PBEsol gives cubic aluminum antimonide (AlSb) in F-43m (+3% uniaxial strain along [001], other dimensions held) a mean distance to the nearest neighbour of 2.692 Å, a shortest distance from Al to its first shell of neighbours of 2.692 Å and a longest distance from Al to its first shell of neighbours of 2.692 Å. PBEsol gives trigonal BaSb2O6 in P-31m (on the lattice of SrSb2O6) a mean distance to the nearest neighbour of 2.058 Å and a mean distance from the Ba site to its 6 nearest neighbours of 2.585 Å. PBEsol predicts that Ga2AlBN4 in P-42m (+2.25% biaxial strain in the (001) plane, other dimensions held) has a mean distance to the nearest neighbour of 1.769 Å, a shortest distance from Al to its first shell of neighbours of 1.917 Å and a longest distance from Al to its first shell of neighbours of 1.917 Å. PBEsol predicts that alpha-Sn (+2% uniaxial strain along [111], other dimensions held) has a mean distance to the nearest neighbour of 2.848 Å, a shortest distance from Sn to its first shell of neighbours of 2.848 Å and a longest distance from Sn to its first shell of neighbours of 2.861 Å. PBEsol predicts that AlB2-type ScB2 (+2.25% shear strain between [11-20] and [1-100]) has a mean distance to the nearest neighbour of 2.023 Å, a shortest distance from Sc to its first shell of neighbours of 2.496 Å and a longest distance from Sc to its first shell of neighbours of 2.520 Å. PBEsol predicts that cubic BAs in F-43m (+2.4% uniaxial strain along [001], other dimensions held) has a mean distance to the nearest neighbour of 2.082 Å, a shortest distance from As to its first shell of neighbours of 2.082 Å and a longest distance from As to its first shell of neighbours of 2.082 Å. r2SCAN+D3(BJ) gives GeSSe in P3m1 (-1.5% uniaxial strain along [0001], other dimensions held) a mean distance to the nearest neighbour of 2.464 Å, a shortest distance from Se to its first shell of neighbours of 2.516 Å and a longest distance from Se to its first shell of neighbours of 2.516 Å. rev-vdW-DF2 gives hexagonal BN in P-6m2 (-4.5% biaxial strain in the (0001) plane, other dimensions held) a mean distance to the nearest neighbour of 1.385 Å, a shortest distance from B to its first shell of neighbours of 1.385 Å and a longest distance from B to its first shell of neighbours of 1.385 Å.